Simulation summary

CaY$_{2}$F$_{8}$ (space group Cm, no. 8) was studied in r2SCAN, where its ⟨V$_{Bader}$⟩(Ca) equals 12.3 Å3, its ⟨V$_{Bader}$⟩(Y) equals 11.6 Å3 and its ⟨V$_{Bader}$⟩(F) equals 13.2 Å3.
MnPdRhSe$_{4}$ (space group Cm, no. 8) was studied in r2SCAN, where its ⟨V$_{Bader}$⟩(Mn) equals 11.5 Å3, its ⟨V$_{Bader}$⟩(Pd) equals 16.1 Å3, its ⟨V$_{Bader}$⟩(Rh) equals 15.6 Å3 and its ⟨V$_{Bader}$⟩(Se) equals 24.1 Å3.
SrAg$_{7}$Al$_{5}$ (space group Imm2, no. 44) was studied in r2SCAN, where its ⟨V$_{Bader}$⟩(Sr) equals 17.8 Å3, its ⟨V$_{Bader}$⟩(Ag) equals 21.5 Å3 and its ⟨V$_{Bader}$⟩(Al) equals 13.4 Å3.
Within r²SCAN+rVV10, C$_{7}$H$_{7}$BBr$_{2}$O$_{4}$ (space group P$\bar{1}$, no. 2) is found to have a ⟨V$_{Bader}$⟩(C) of 10.2 Å3, a ⟨V$_{Bader}$⟩(H) of 3.6 Å3, a ⟨V$_{Bader}$⟩(B) of 1.8 Å3, a ⟨V$_{Bader}$⟩(O) of 18.5 Å3 and a ⟨V$_{Bader}$⟩(Br) of 34.9 Å3.
C$_{6}$H$_{6}$CuIN$_{2}$O (space group P2$_{1}$/c, no. 14) was studied in r²SCAN+rVV10, where its ⟨V$_{Bader}$⟩(Cu) equals 14.1 Å3, its ⟨V$_{Bader}$⟩(C) equals 10.1 Å3, its ⟨V$_{Bader}$⟩(O) equals 16.4 Å3, its ⟨V$_{Bader}$⟩(N) equals 13.7 Å3, its ⟨V$_{Bader}$⟩(H) equals 5.3 Å3 and its ⟨V$_{Bader}$⟩(I) equals 41.7 Å3.
Within r2SCAN, Ti$_{3}$RhZn$_{2}$ (space group P4mm, no. 99) is found to have a ⟨V$_{Bader}$⟩(Ti) of 12.5 Å3, a ⟨V$_{Bader}$⟩(Rh) of 19.2 Å3 and a ⟨V$_{Bader}$⟩(Zn) of 16.9 Å3.
Pd$_{2}$Au$_{6}$Bi (space group C2/m, no. 12) was studied in r2SCAN, where its ⟨V$_{Bader}$⟩(Pd) equals 16.5 Å3, its ⟨V$_{Bader}$⟩(Au) equals 18.3 Å3 and its ⟨V$_{Bader}$⟩(Bi) equals 19.2 Å3.
Within r²SCAN+rVV10, Cs6SBr4 (space group R-3c) is found to have a ⟨V$_{Bader}$⟩(Cs) of 40.1 Å3, a ⟨V$_{Bader}$⟩(S) of 36.8 Å3 and a ⟨V$_{Bader}$⟩(Br) of 47.8 Å3.
Within r2SCAN, CoNi2Rh (space group I4/mmm) is found to have a ⟨V$_{Bader}$⟩(Co) of 10.3 Å3, a ⟨V$_{Bader}$⟩(Ni) of 10.7 Å3 and a ⟨V$_{Bader}$⟩(Rh) of 14.7 Å3.
Ba$_{8}$PtP$_{2}$ (space group C2/m, no. 12) was studied in r2SCAN, where its ⟨V$_{Bader}$⟩(Ba) equals 47.5 Å3, its ⟨V$_{Bader}$⟩(Pt) equals 48.3 Å3 and its ⟨V$_{Bader}$⟩(P) equals 45.3 Å3.
MgAg$_{9}$Al$_{2}$ (space group P4/mmm, no. 123) was studied in r2SCAN, where its ⟨V$_{Bader}$⟩(Mg) equals 6.2 Å3, its ⟨V$_{Bader}$⟩(Ag) equals 19.2 Å3 and its ⟨V$_{Bader}$⟩(Al) equals 12.1 Å3.
Within r²SCAN+rVV10, C11H16ClNO2 (space group P-1) is found to have a ⟨V$_{Bader}$⟩(C) of 9.0 Å3, a ⟨V$_{Bader}$⟩(H) of 5.8 Å3, a ⟨V$_{Bader}$⟩(O) of 16.6 Å3, a ⟨V$_{Bader}$⟩(N) of 10.8 Å3 and a ⟨V$_{Bader}$⟩(Cl) of 34.2 Å3.
Within r2SCAN, ScNiAlN (space group P4/nmm) is found to have a ⟨V$_{Bader}$⟩(Sc) of 10.0 Å3, a ⟨V$_{Bader}$⟩(Ni) of 17.9 Å3, a ⟨V$_{Bader}$⟩(Al) of 7.5 Å3 and a ⟨V$_{Bader}$⟩(N) of 15.8 Å3.
Within r2SCAN, RhIrPt2 (space group I-4m2) is found to have a ⟨V$_{Bader}$⟩(Rh) of 13.1 Å3, a ⟨V$_{Bader}$⟩(Ir) of 15.0 Å3 and a ⟨V$_{Bader}$⟩(Pt) of 15.1 Å3.
InIrBr6 (space group C2) was studied in r²SCAN+rVV10, where its ⟨V$_{Bader}$⟩(In) equals 15.4 Å3, its ⟨V$_{Bader}$⟩(Ir) equals 16.2 Å3 and its ⟨V$_{Bader}$⟩(Br) equals 32.9 Å3.
Within r²SCAN+rVV10, V$_{2}$WTe$_{6}$ (space group C2/m, no. 12) is found to have a ⟨V$_{Bader}$⟩(V) of 11.1 Å3, a ⟨V$_{Bader}$⟩(W) of 17.1 Å3 and a ⟨V$_{Bader}$⟩(Te) of 32.5 Å3.